Calculated properties

Q: What does rev-vdW-DF2 give for a 4-atom W cluster on bare monoclinic WO3(001) (lowest form found, unreacted with the surface) (remark: the same calculation in r2SCAN+rVV10 missed its lab check; may include a change of the surface itself; an atom lies within the surface; includes a change of depth between the clusters; rests on an intact structure that is metastable against reacting with the surface)?
A: The fragmentation energy into adsorbed clusters of 2 and 2 atoms is 0.31 eV.